Simulation summary

| Crystal | Space group | System | Functional | Ionization potential [eV] |
|---|---|---|---|---|
| Mg2C(110) surface | Fm-3m, No. 225 | 7.7 Å slab | SCAN | 4.02 |